Simulation summary

## MoPd5 [Cmmm]
MEAM (force field) results
lowest optical phonon at the zone centre (negative if imaginary): 112.0 cm⁻¹

## Ti2FeCoSb2 [R3m]
r²SCAN results
remark: doubtful
lowest optical phonon at the zone centre (negative if imaginary): 118.4 cm⁻¹

## SrPtZn [P-62m]
GGA-PBEsol results
lowest optical phonon at the zone centre (negative if imaginary): 51.67 cm⁻¹

## SrNi4P2 [P42/mnm]
GGA-PBEsol results
lowest optical phonon at the zone centre (negative if imaginary): 114.2 cm⁻¹

## Ca2Ni [Cmcm]
SevenNet-l3i5 (machine-learned potential) results
lowest optical phonon at the zone centre (negative if imaginary): 84.74 cm⁻¹

## Cs2Tl3Cl5 [C2/m]
MACE-MPA-0 (machine-learned potential) results
lowest optical phonon at the zone centre (negative if imaginary): 12.63 cm⁻¹

## TaNb2W2Mo [Amm2]
GGA-PBEsol results
lowest optical phonon at the zone centre (negative if imaginary): 117.0 cm⁻¹

## MoInO4 [P21/c]
GGA-PBEsol results
lowest optical phonon at the zone centre (negative if imaginary): 59.55 cm⁻¹

## NaCaClBr2 [Cmcm]
PET-OMat-S (machine-learned potential) results
lowest optical phonon at the zone centre (negative if imaginary): 23.54 cm⁻¹

## Ti2TaSn [P4/mmm]
PET-OMat-S (machine-learned potential) results
lowest optical phonon at the zone centre (negative if imaginary): 121.5 cm⁻¹

## W4Cr5 [I4/mmm]
MACE-MPA-0 (machine-learned potential) results
lowest optical phonon at the zone centre (negative if imaginary): 100.5 cm⁻¹

## Ti4NiAl7 [Immm]
EAM (force field) results
lowest optical phonon at the zone centre (negative if imaginary): 87.17 cm⁻¹

## AgGe2As3 [Cc]
MACE-MPA-0 (machine-learned potential) results
lowest optical phonon at the zone centre (negative if imaginary): 32.08 cm⁻¹

## Fe3Co2Pt4Ni [Pmm2]
MACE-MPA-0 (machine-learned potential) results
lowest optical phonon at the zone centre (negative if imaginary): 42.60 cm⁻¹

## TiNb2Mo6 [P-1]
SevenNet-l3i5 (machine-learned potential) results
lowest optical phonon at the zone centre (negative if imaginary): 97.81 cm⁻¹

## Y6BSe3S2 [C2/m]
MACE-MPA-0 (machine-learned potential) results
lowest optical phonon at the zone centre (negative if imaginary): 92.73 cm⁻¹